{"compound": "HfSn₅C₆", "space_group": "P31m", "method": "PET-MAD-S 1.6 (machine-learned potential)", "remark": "doubtful: the cell and its end members may not have kept one structure", "ΔE_mix vs. P63mc SnC and P63mc HfC [meV per atom]": 85.72}